DFT (PBEsol) gives SnGe₇ (tin germanide) (Pmm2) (remark: doubtful) an average DOS within approximately ±0.2 eV of the Fermi level of 0.036 states/eV per atom. TPSS gives Mn₆InGaC₂ (manganese indium gallium carbide) (P4/mmm) ((001) biaxial strain, ε∥ = +3%, ε⊥ = 0) an average DOS within approximately ±0.2 eV of the Fermi level of 0.756 states/eV per atom, a spin polarization P close to the Fermi level of -26.23 % and a maximum local spin moment of 2.896 μB. DFT (PBE) predicts that a two-dimensional crystal of HfSnSe₂Te₂ (lattice parameters set to HfTiSe₂Te₂ values) has an average DOS within approximately ±0.2 eV of the Fermi level of 0.205 states/eV per atom. DFT (PBE) predicts that Ag₅AuIn₂ intermetallic (C222) ([010] axis strained uniaxially by -1.6%) (remark: doubtful: the k-mesh, or the interpolation on it, may be too coarse) has an average DOS within approximately ±0.2 eV of the Fermi level of 0.306 states/eV per atom. DFT (r2SCAN) gives CoN (cobalt nitride) (F4̄3m) (uniaxially strained by -3.6% along [111], zero transverse strain) an average DOS within approximately ±0.2 eV of the Fermi level of 0.685 states/eV per atom, an average Fermi velocity of 5.115 10⁵ m/s, a strain energy per atom of 14.55 meV atom⁻¹ and a longitudinal stress in uniaxial tension (+) or compression (−) of -13.99 GPa. DFT (PBEsol) gives Na₆ZnGa₂ intermetallic (R3̄m) an average DOS within approximately ±0.2 eV of the Fermi level of 0.407 states/eV per atom. DFT (PBE) predicts that PbGe₃ (lead germanide) (C2/m) has an average DOS within approximately ±0.2 eV of the Fermi level of 0.151 states/eV per atom, a modulus of rigidity (Hill average) of 24.46 GPa, a Young's modulus E in the Hill approximation of 62.03 GPa, a Poisson's ratio (Hill) of 0.268, a longitudinal wave speed cL in a polycrystal of 3.540 km s⁻¹ and a transverse acoustic velocity vT in polycrystalline form of 1.993 km s⁻¹. DFT (PBEsol) predicts that PtCu₅ intermetallic (Cmmm) (uniaxially strained by +2% along [001], zero transverse strain) has an average DOS within approximately ±0.2 eV of the Fermi level of 0.322 states/eV per atom, a strain energy per atom of 3.271 meV atom⁻¹ and a longitudinal stress in uniaxial tension (+) or compression (−) of 4.419 GPa.